DFT results

| crystal | symmetry | functional | remark | undoped Seebeck coefficient (300 K) [μV/K] | undoped Seebeck coefficient (600 K) [μV/K] | undoped Seebeck coefficient (900 K) [μV/K] |
|---|---|---|---|---|---|---|
| SrAgP | P6$_3$/mmc, no. 194 | r2SCAN + spin-orbit coupling | The undoped crystal's own electrons and holes change the coefficient by 10 μV/K or more up to 10¹⁸ per cm³ at 600 K and up to 10¹⁹ at 900 K, and the second set's often at heavier doping and lower temperature too. Those values hang on the gap, and on giving electrons and holes the same relaxation time. r2SCAN usually makes a gap too narrow. HSE06 gives these bands a gap of 0.89 eV | 452 | 256 | 174 |